According to r²SCAN, Mg substituting for Si in 3C-SiC (F-43m) (lowest-energy configuration for each charge state) (remark: not checked against measurements) has an ε(0/−) − Ev of 0.56 eV, a pressure coefficient of ε(0/-1) − EV of 1 meV/GPa and a linear pressure coefficient of E_CBM − ε(0/-1) of -4 meV/GPa.
According to B2GP-PLYP-D3(BJ)//ωB97X-D3(BJ), the gas-phase dissociation GeMeF3 → GeF3 + CH3 (remark: not checked against measurements) has a BDE at 0 K of 3.66 eV.
According to PBEsol, Cu_6/Ge(100)-p(2×2), clean, asymmetric dimers (best structure from the search, no reaction with the substrate) (remark: the same calculation in r2SCAN+rVV10 missed its lab check; an atom lies within the surface) has a ΔE per atom relative to bulk metal of 0.65 eV, a mean adsorption energy per atom relative to free atoms (positive = exothermic) of 3.43 eV, a binding energy relative to separate adsorbed clusters of 4 and 2 atoms (positive if bound) of 0.12 eV and a binding energy relative to separate adsorbed clusters of 3 and 3 atoms (positive if bound) of 0.08 eV.
At the r2SCAN ΔSCF on r2SCAN+rVV10 geometries level, an O atom (in C2H7O3Si; bonded to H and Si; accepting an H bond from O, donating an H bond to O) of the adsorbed product of the step O-Si(nPr)(OMe)2* + H2O → O-Si(OH)(OMe)2* + C3H8 (earlier: Si(nPr)(OMe)3 binds at O-H and loses OMe as MeOH) on α-cristobalite SiO2(101) with 4.9 single silanols per nm² (coverage 0.61 per nm²) (remark: not checked against measurements; the product may have lower forms) shows an O 1s CLS relative to O coordinated to 2 H in an isolated H2O molecule of -1.39 eV, an O 1s BE shift, initial-state part (reference: O bonded to 2 H in gas-phase H2O) of 0.66 eV and a final-state term of ΔBE(O 1s) vs. gas-phase H2O (reference O bonded to 2 H) of -2.05 eV.
According to BEEF-vdW on rescaled rev-vdW-DF2 geometries, H absorbed interstitially just under the (100) surface of Ir (areal hydrogen concentration 1.7 nm⁻², lowest-energy configuration with the atom 2.15–4.3 Å below the surface) (remark: the same calculation in rev-vdW-DF2 missed its lab check on pure metals; the real surface reconstructs, unlike this one) has a ΔE_abs for ½ H2(g) → H(abs) (exothermic negative) of 1.08 eV.
According to LAK on r2SCAN geometries, an In atom (bonded to 5 O; 3.18 Å from the defect) at interstitial H (charge -1; as H on metal; nearest metals Ga at 1.6 Å, Ga at 2.9 Å, Ga at 3.1 Å, In at 3.2 Å and In at 3.2 Å) in non-crystalline In–Ga–Zn oxide with [In]:[Ga]:[Zn] = 1:4:1 (remark: such values missed their lab check, which had only other elements; a learned potential made the glass; usually not the lowest form at this charge; includes a lasting rearrangement of the glass) has a C_Q (e²qQ/h) of ¹¹⁵In of -146 MHz.
At the r²SCAN level, a Ga atom (bonded to 5 O; to 4 O without the defect; 3.27 Å from the defect) at an O vacancy holding one H (charge -1; as H on metal; the missing O was bonded to 2 In and 1 Zn; nearest metals Ga at 1.1 Å, Zn at 1.8 Å, Zn at 2.0 Å, In at 3.3 Å and Zn at 3.4 Å) in amorphous In-Ga-Zn oxide (In:Ga:Zn = 3:1:1) (remark: such values missed their lab check; a learned potential made the glass; it may ionize in a larger cell; metals trap two of the electrons, and in HSE06 such forms are almost never as stable as charge +1) shows a NQCC C_Q for Ga-71 of 24.7 MHz and a η (EFG) of 0.09.
According to rev-vdW-DF2, a layer of adsorbed CO on silicon-terminated TaSi2 (10-12) (supercell area of 1.53 nm²) (remark: not checked against measurements; lies above a mixture of thinner and denser layers in rev-vdW-DF2) has a ΔE_ads per adsorbate (mean, 7.9 nm^-2, negative = exothermic) of -1.01 eV.